DFT results

compound & symmetry & theory & specific surface energy [J/m2] \\
\hline
orthorhombic NaClO4(100) slab & Cmcm & r2SCAN & 0.13 \\
orthorhombic Ni2Y3Si2(102) slab & Pbcm & r2SCAN & 1.37 \\